First-principles data

O2_i molecule in a-In-Ga-Zn-O at an In:Ga:Zn atomic ratio of 1:2:1, at a site beside a void where it rests at charge 0 as a triplet O2 molecule, with O bonded to no metal, and O bonded to Zn at 2.46 Å, Fermi level at the conduction band minimum, against O2 gas / HSE06 (remark: a learned potential made the glass; not checked against measurements, and a related check on crystals missed; without dispersion; one site in one model) / ΔE_f (charge 0): 0.66 eV / ΔE_f (charge -1): 0.12 eV / ΔE_f (charge -2): -0.49 eV
Co(cyclo[CCHCHCHCH])Cp adsorbed on Co(0001) / rev-vdW-DF2 (remark: this method missed its lab check) / formation energy E_f with respect to solid cobalt and gaseous CH4 and H2: 9.91 eV
SiCl2SiCl3 on (110)-oriented tetragonal MoSi2 with a mixed Mo/Si terminating layer / optB88-vdW//rev-vdW-DF2 (remark: the same calculation in rev-vdW-DF2 missed its lab check) / formation energy referenced to gas-phase HCl, SiH4 and H2: -6.44 eV
CH3CCCCH3 adsorbed on Al-terminated RuAl(100) / RPBE//rev-vdW-DF2 (remark: the same calculation in rev-vdW-DF2 missed its lab check) / E_form using CH4 gas and H2 gas as references: 6.58 eV
O vacancy binding two H atoms in amorphous In-Ga-Zn-O (In:Ga:Zn = 5:1:3), mean over sites, Fermi level at the conduction band minimum, against ½O2 and ½H2 / r2SCAN (remark: a learned potential made the glass; not checked against measurements) / ΔE_f (charge +2): 1.56 eV / ΔE_f (charge 0): 3.77 eV
CH3N(C)CH2CH2NCH2* on Al/Ni-terminated NiAl(110) / rev-vdW-DF2 (remark: this method missed its lab check) / formation energy referenced to gas-phase CH4, NH3 and H2: 5.90 eV
Rh(cod)Cp adsorbed on Rh(211), cod: 1,5-cyclooctadiene / r2SCAN+rVV10//rev-vdW-DF2 (remark: the same calculation in rev-vdW-DF2 missed its lab check; the slab's lower magnetic state isn't used) / formation energy (against Rh(cod)Cp(g)): -3.76 eV / formation energy E_f with respect to solid rhodium and gaseous CH4 and H2: 11.85 eV
cyclo[CH(O)CHCH2CH2CHCH] adsorbed on Ir(211) / RPBE//rev-vdW-DF2 (remark: the same calculation in rev-vdW-DF2 missed its lab check) / formation energy referenced to gas-phase H2O, CH4 and H2: 6.92 eV
adsorbed SiF3 on Mo(111) / RPBE//rev-vdW-DF2 (remark: the same calculation in rev-vdW-DF2 missed its lab check) / formation energy referenced to gas-phase HF, SiH4 and H2: -4.48 eV
a C vacancy near the interface of SiO2 on 4H-SiC(11-20), 3.8 Å into the 4H-SiC from interface 2, at a site bonded to 4 Si, Fermi level at the VBM of 4H-SiC, against graphite / HSE06 (remark: one site in one model; includes a wider rearrangement of the stack; not checked against measurements) / ΔE_f, charge state 0: 4.07 eV / ΔE_f, charge state -1: 7.07 eV
H interstitial near the Si(111) interface with SiO2, 2.5 Å into the Si from interface 2, bonded to 2 Si at charge +1, bonded to 1 Si at charge -1, Fermi level at the VBM of Si, against H2 molecules / r2SCAN (remark: one site in one model; not checked against measurements) / ΔE_f, charge state +1: 1.05 eV / ΔE_f, charge state 0: 1.64 eV / ΔE_f, charge state -1: 2.17 eV
CH3CC* on Al/Rh-terminated RhAl(110) / r2SCAN+rVV10//rev-vdW-DF2 (remark: the same calculation in rev-vdW-DF2 missed its lab check) / E_form using CH4 gas and H2 gas as references: 3.76 eV
H atom adsorbed on Ru(0001) at a CN precoverage of 2.5 nm⁻², 1.59 nm² cell / RPBE//rev-vdW-DF2 (remark: the same calculation in rev-vdW-DF2 missed its lab check on clean surfaces) / formation energy E_f with respect to gaseous H2: -0.43 eV
SiC(ads) on NbSi2(10-12) with Si termination / r2SCAN+rVV10//rev-vdW-DF2 (remark: the same calculation in rev-vdW-DF2 missed its lab check) / formation energy referenced to gas-phase CH4, SiH4 and H2: 0.77 eV
N_O defect in a-In-Ga-Zn-O with a cation ratio of In:Ga:Zn = 3:2:1, at an O site originally bonded to Ga at 1.97 Å, In at 2.12 Å, In at 2.19 Å, In at 2.22 Å, Fermi level at the conduction band minimum, against ½N2 and ½O2 / r2SCAN (remark: a learned potential made the glass; not checked against measurements, and a related check on crystals missed; a single hole may be bound too weakly; one site in one model) / ΔE_f (charge 0): 4.63 eV
O interstitial in amorphous InGaZnO4, at a site where it rests at charge 0 as a peroxide ion, with O bonded to Ga at 1.86 Å, and O bonded to Zn at 2.01 Å, In at 2.15 Å, Fermi level at the conduction band minimum, against ½O2 / HSE06 (remark: a learned potential made the glass; not checked against measurements, and a related check on crystals missed; one site in one model) / ΔE_f (charge 0): 0.80 eV / ΔE_f (charge -2): -1.07 eV
CH3CCH3 adsorbed on Al-terminated γ-TiAl(110) / optB88-vdW//rev-vdW-DF2 (remark: the same calculation in rev-vdW-DF2 missed its lab check) / E_form using CH4 gas and H2 gas as references: 2.43 eV
MoO(NH3) adsorbed on Mo/N-terminated β-Mo2N(001) / optB88-vdW//rev-vdW-DF2 (remark: the same calculation in rev-vdW-DF2 missed its lab check) / formation energy relative to Mo(s), NH3(g), H2O(g) and H2(g): -1.29 eV
N on O's site in amorphous In2O3, mean over sites, Fermi level at the conduction band minimum, against ½N2 and ½O2 / DD-PBE0 (remark: a learned potential made the glass; not checked against measurements, and a related check on crystals missed) / ΔE_f (charge +1): 5.19 eV / ΔE_f (charge -1): 4.13 eV
O vacancy in amorphous Ga–Zn–O with a cation ratio Ga:Zn of 1:2, mean over 4 sites with 2 Ga + 1 Zn around the O site, Fermi level at the conduction band minimum, against ½O2 / HSE06 (remark: a learned potential made the glass; not checked against measurements) / ΔE_f (charge 0): 3.83 eV
CNH2 on the Si-terminated PtSi(011) surface (axes b < a < c) / RPBE//rev-vdW-DF2 (remark: the same calculation in rev-vdW-DF2 missed its lab check; the surface itself rearranges) / formation energy referenced to gas-phase CH4, NH3 and H2: 2.56 eV
Ta(CH3)Br4(ads) on Al3Ta(110) with Al termination / r2SCAN+rVV10//rev-vdW-DF2 (remark: the same calculation in rev-vdW-DF2 missed its lab check) / formation energy relative to Ta(s), HBr(g), CH4(g) and H2(g): -4.90 eV
nitrogen incorporated in place of oxygen in an amorphous In-Ga-O network (In-to-Ga ratio of 1 to 1), at an O site originally bonded to Ga at 1.90 Å, Ga at 1.92 Å, In at 2.24 Å, Fermi level at the conduction band minimum, against ½N2 and ½O2 / DD-PBE0 (remark: a learned potential made the glass; not checked against measurements, and a related check on crystals missed; one site in one model; may include the glass's own relaxation; includes a lasting rearrangement of the glass) / ΔE_f (charge +1): 5.24 eV
CCN* on Ni/Si-terminated NiSi(111) / rev-vdW-DF2 (remark: this method missed its lab check) / formation energy referenced to gas-phase CH4, NH3 and H2: 3.42 eV
CH2CHC adsorbed on Ni-terminated δ-Ni2Si(100) (axes b < a < c) / RPBE//rev-vdW-DF2 (remark: the same calculation in rev-vdW-DF2 missed its lab check) / E_form using CH4 gas and H2 gas as references: 4.32 eV
N_O defect in a-In-Ga-Zn-O with a cation ratio of In:Ga:Zn = 2:1:2, at an O site originally bonded to Ga at 1.82 Å, Ga at 1.85 Å, Zn at 1.98 Å, Fermi level at the conduction band minimum, against ½N2 and ½O2 / HSE06 (relaxed in HSE06) (remark: a learned potential made the glass; not checked against measurements, and a related check on crystals missed; one site in one model) / ΔE_f (charge +1): 5.29 eV / ΔE_f (charge 0): 4.61 eV / ΔE_f (charge -1): 3.94 eV
O at an interstitial site in amorphous In-Zn oxide (In:Zn = 1:1 at. ratio), at a site where it rests at charge 0 as a peroxide ion, with O bonded to Zn at 1.99 Å, Zn at 2.16 Å, In at 2.21 Å, and O bonded to Zn at 2.12 Å, Zn at 2.19 Å, In at 2.30 Å, Fermi level at the conduction band minimum, against ½O2 / HSE06 (relaxed in HSE06) (remark: a learned potential made the glass; not checked against measurements, and a related check on crystals missed; one site in one model) / ΔE_f (charge 0): 0.91 eV / ΔE_f (charge -1): 0.62 eV
SiH3SiH on tetragonal WSi2(112) with Si termination / optB88-vdW//rev-vdW-DF2 (remark: the same calculation in rev-vdW-DF2 missed its lab check) / E_form using SiH4 gas and H2 gas as references: -0.76 eV
nitrogen incorporated in place of oxygen in an amorphous In-Zn-O network (In-to-Zn ratio of 5 to 1), mean over sites, Fermi level at the conduction band minimum, against ½N2 and ½O2 / DD-PBE0 (remark: a learned potential made the glass; not checked against measurements, and a related check on crystals missed) / ΔE_f (charge +1): 5.03 eV / ΔE_f (charge -1): 4.24 eV
CHNC(CH3)NC* on Co/Si-terminated CoSi(100) / optB88-vdW//rev-vdW-DF2 (remark: the same calculation in rev-vdW-DF2 missed its lab check) / formation energy referenced to gas-phase CH4, NH3 and H2: 5.52 eV
Ti(N(CH3)2)2(HCl)N adsorbed on N/Ti-terminated TiN(100) / r2SCAN+rVV10//rev-vdW-DF2 (remark: the same calculation in rev-vdW-DF2 missed its lab check; some starts fell apart, so it may be short-lived) / formation energy relative to Ti(s), CH4(g), NH3(g), HCl(g) and H2(g): 3.07 eV
AlH2Cp adsorbed on Al-terminated θ-CuAl2(001) / RPBE//rev-vdW-DF2 (remark: the same calculation in rev-vdW-DF2 missed its lab check) / formation energy (against AlH2Cp(g)): -1.11 eV / formation energy E_f with respect to solid aluminum and gaseous CH4 and H2: 6.05 eV